Calculated properties

We ran SOGGA on MgCdZn₂Se₂S₂ (Cm) (remark: doubtful: it includes the strain energy of another functional's geometry) and found that its ΔH_mix relative to MgCdZn₂S₄ (R3m) and MgCdZn₂Se₄ (R3m) is 5.151 meV per atom.